Q: What does r2SCAN+SOC give for V₂Sb (space group #139)?
A: The magnetic anisotropy constant is 0.36 MJ/m³ and the magnetic anisotropy energy is 0.061 meV per magnetic atom.

Q: What does r²SCAN give for LaYIn2 (space group Pmmm)?
A: The Neel temperature is 59 K.